Calculations on TlMn$_{2}$AgO$_{4}$ [P6$_{3}$/mmc] with PBE+U yield a V/N of 14.1 Å3/atom.
Calculations on AlFe$_{3}$Si [Pm$\bar{3}$m] with LAK (remark: doubtful) yield a V/N of 15.5 Å3/atom.
Calculations on InBN$_{2}$ [R$\bar{3}$m] with PET-MAD-S 1.6 (machine-learned potential) (remark: without LO-TO splitting) yield an ω$_{max}$(Γ) of 602 cm⁻¹.
Calculations on Al$_{2}$SeS [P$\bar{6}$m2] (+4.5% (0001) biaxial strain, out-of-plane dimension fixed) with r2SCAN+D4 yield a computed band-gap energy of 1.49 eV.